DFT results

At the HSE06 level, SnLa2SrO6 in R3, #146 shows a formation energy from the elements of -2.89 eV/atom. At the AM05 level, Al3RhCu2 in P4/mmm, #123 shows a formation energy from the elements of -0.49 eV/atom.